DFT results

1. cubic Mn2CoPt (space group Fm-3m, No. 225): DFT-r2SCAN calculated density 11.23 g/cm^3, crystal binding energy relative to isolated atoms 4.65 eV/atom, density of states at the Fermi level 0.48 per eV per atom